## amorphous In-Ga oxide (In:Ga = 1:1), O atom (bonded to 1 In and 2 Ga at 1.88 to 2.14 Å), defect-free, quenched sample 2
HSE06 on r2SCAN geometries results
remark: such values missed their lab check; a learned potential made the glass
¹⁷O quadrupole coupling constant (C_Q): 4.89 MHz

## the gas-phase ligand exchange NbBr5 + AlCl3 → NbBr4Cl + AlBrCl2
ωB97X-D3(BJ) results
entropy of reaction at 298 K and 1 bar: 16.1 J/(mol K)
ΔZPE of reaction: 0.2 kJ/mol